According to r2SCAN, tetragonal AlAm2TaO6 [I4/m] has a mean Bader charge on aluminum atoms of 2.60 e, a mean Bader charge on americium atoms of 1.65 e, a mean Bader charge on tantalum atoms of 2.83 e and a mean Bader charge on oxygen atoms of -1.45 e.
According to r2SCAN+rVV10, Rb6Au2OF [R-3m] has a real part of the dielectric function at 633 nm of 2.1 and an imaginary part of the relative permittivity at 633 nm of 1.1.